PET-OMat-S (machine-learned potential) predicts that Zn₅Sb (R32) has a volume of 19.6 Å³ per atom. SevenNet-l3i5 (machine-learned potential) predicts that Co₄AgCu₃ (I4/mmm) has an energy of formation of 0.24 eV per atom. LDA gives a sheet of In3GaTe4 (+1.5% biaxial strain in its plane) an ionization potential of 5.56 eV. In the lab, Yb (phase not stated) shows a band gap of 0 eV (a metal, no gap). PBE gives Yb (P63/mmc) a calculated band gap of 0.00 eV.